According to DD-r²SCAN, a gallium dopant on a silicon site paired with hydrogen at an interstitial site (Ga_Si–H_i) in alpha-quartz SiO2 in P3221 (overall spin moment 1 μB when the defect charge is -1, 0 μB when it is -2, metastable arrangement when it is -2) (remark: it has rearranged away from the named sites; one charge is never the lowest (negative U); the pair isn't bound at some charges; such values missed their lab check) has a relaxation energy (charge -1, from the geometry of charge -2) of 2.54 eV, a Huang Rhys factor (charge -1, from the geometry of charge -2) of 110, an effective phonon energy (charge -1, along the -1/-2 configuration coordinate) of 21 meV, a relaxation energy (charge -2, from the geometry of charge -1) of 2.06 eV, a Huang Rhys factor (charge -2, from the geometry of charge -1) of 62 and an effective phonon energy (charge -2, along the -1/-2 configuration coordinate) of 29 meV.

At the HISS level, an oxygen dopant on a phosphorus site paired with a zinc dopant on a gallium site (O_P–Zn_Ga) in Ga1 P1 (M_tot = 0 μ_B at q = 0, M_tot = 1 μ_B at q = -1) (remark: one charge is never the lowest (negative U); such values missed their lab check) shows a relaxation energy (charge 0, from the geometry of charge -1) of 0.82 eV.

According to HISS, a boron dopant on a gallium site paired with a gallium vacancy (B_Ga–V_Ga) in Ga1 N1 (M_tot = 1 μ_B at q = -2, M_tot = 0 μ_B at q = -3) (remark: such values missed their lab check) has a relaxation energy (charge -2, from the geometry of charge -3) of 0.80 eV, a Huang Rhys factor (charge -2, from the geometry of charge -3) of 16, an effective phonon energy (charge -2, along the -2/-3 configuration coordinate) of 45 meV, a relaxation energy (charge -3, from the geometry of charge -2) of 0.83 eV, a Huang Rhys factor (charge -3, from the geometry of charge -2) of 16 and an effective phonon energy (charge -3, along the -2/-3 configuration coordinate) of 49 meV.

According to HISS, an aluminum dopant on a hafnium site paired with hydrogen at an interstitial site (Al_Hf–H_i) in monoclinic HfO2 in P21/c (M_tot = 1 μ_B at q = +1, M_tot = 0 μ_B at q = 0) (remark: the same atoms are lower as another defect; such values missed their lab check) has a relaxation energy (charge +1, from the geometry of charge 0) of 1.28 eV, a Huang Rhys factor (charge +1, from the geometry of charge 0) of 38, an effective phonon energy (charge +1, along the +1/0 configuration coordinate) of 29 meV, a relaxation energy (charge 0, from the geometry of charge +1) of 1.42 eV, a Huang Rhys factor (charge 0, from the geometry of charge +1) of 39 and an effective phonon energy (charge 0, along the +1/0 configuration coordinate) of 32 meV.

According to hybrid DFT (HSE06), silicon on the nitrogen site (Si_N) in β-Si3N4 (3-fold Si-coordinated N site, mean distance 1.74 Å, total magnetic moment 1 μB for q = 0 and 0 μB for q = -1, metastable configuration for q = 0) (remark: one charge is never the lowest (negative U); such values missed their lab check) has a relaxation energy (charge 0, from the geometry of charge -1) of 1.02 eV, a Huang Rhys factor (charge 0, from the geometry of charge -1) of 36, an effective phonon energy (charge 0, along the 0/-1 configuration coordinate) of 24 meV, a relaxation energy (charge -1, from the geometry of charge 0) of 1.17 eV, a Huang Rhys factor (charge -1, from the geometry of charge 0) of 37 and an effective phonon energy (charge -1, along the 0/-1 configuration coordinate) of 28 meV.

At the DD-r²SCAN level, a tin dopant on a gallium site paired with hydrogen at an interstitial site (Sn_Ga–H_i) in Ga1 In1 O4 Zn1 in P2/m (cation-ordered structure, total magnetic moment 1 μB for q = +1 and 0 μB for q = 0, metastable configuration at q = 0) (remark: one charge is never the lowest (negative U); the pair isn't bound at some charges; such values missed their lab check) shows a relaxation energy (charge +1, from the geometry of charge 0) of 1.45 eV.

According to hybrid DFT (HSE06), Mn on Hf's site in HfZrO4 in Pc (net spin 3 μB at charge 0 and 4 μB at charge -1) (remark: such values missed their lab check) has a relaxation energy (charge 0, from the geometry of charge -1) of 1.30 eV, a Huang Rhys factor (charge 0, from the geometry of charge -1) of 29, an effective phonon energy (charge 0, along the 0/-1 configuration coordinate) of 39 meV, a relaxation energy (charge -1, from the geometry of charge 0) of 1.58 eV, a Huang Rhys factor (charge -1, from the geometry of charge 0) of 42 and an effective phonon energy (charge -1, along the 0/-1 configuration coordinate) of 33 meV.

According to HISS, Sb on Si's site next to a vacancy of Ge in zinc-blende SiGe in F-43m (an ordered alloy, net spin 1 μB at charge 0 and 0 μB at charge -1) (remark: the same atoms are lower as another defect; may be a broken-symmetry spin state; it has rearranged away from the named sites; a lower electronic state was found; such values missed their lab check) has a relaxation energy (charge 0, from the geometry of charge -1) of 0.66 eV and a relaxation energy (charge -1, from the geometry of charge 0) of 0.19 eV.

At the DFT (r2SCAN) level, interstitial C in beta-Ga2O3 in C2/m (net spin 1 μB at charge +3 and 0 μB at charge +2, in a metastable form at charge +3) (remark: one charge is never the lowest (negative U); from an extrapolated curve; such values missed their lab check) shows a relaxation energy (charge +3, from the geometry of charge +2) of 1.47 eV.

At the DFT (r2SCAN) level, zinc at an interstitial site (Zn_i) in Si (M_tot = 0 μ_B at q = +2, M_tot = 1 μ_B at q = +1) (remark: such values missed their lab check) shows a relaxation energy (charge +2, from the geometry of charge +1) of 0.01 eV, a Huang Rhys factor (charge +2, from the geometry of charge +1) of 0.32, an effective phonon energy (charge +2, along the +2/+1 configuration coordinate) of 33 meV, a relaxation energy (charge +1, from the geometry of charge +2) of 0.01 eV, a Huang Rhys factor (charge +1, from the geometry of charge +2) of 0.32 and an effective phonon energy (charge +1, along the +2/+1 configuration coordinate) of 33 meV.

According to DD-r²SCAN, an oxygen vacancy paired with hydrogen at an interstitial site (V_O–H_i) in bixbyite In2O3 (M_tot = 0 μ_B at q = +3, M_tot = 1 μ_B at q = +2) (remark: one charge is never the lowest (negative U); the pair isn't bound at some charges; from an extrapolated curve; such values missed their lab check) has a relaxation energy (charge +2, from the geometry of charge +3) of 0.51 eV and a Huang Rhys factor (charge +2, from the geometry of charge +3) of 18.

According to DD-r²SCAN, an antimony dopant on an aluminum site (Sb_Al) in α-Al2O3 in R-3c (M_tot = 0 μ_B at q = 0, M_tot = 1 μ_B at q = -1) (remark: such values missed their lab check) has a relaxation energy (charge 0, from the geometry of charge -1) of 1.87 eV, a Huang Rhys factor (charge 0, from the geometry of charge -1) of 53, an effective phonon energy (charge 0, along the 0/-1 configuration coordinate) of 30 meV, a relaxation energy (charge -1, from the geometry of charge 0) of 2.26 eV, a Huang Rhys factor (charge -1, from the geometry of charge 0) of 74 and an effective phonon energy (charge -1, along the 0/-1 configuration coordinate) of 27 meV.